Simulation summary

r²SCAN gives Ni2CaSb2 (P4/nmm, tetragonal) a mean atomic volume of 19.7 A^3/atom.
r2SCAN+rVV10 predicts that VSb (vanadium antimonide) (Pmma, orthorhombic) has a mean atomic volume of 20.1 A^3/atom.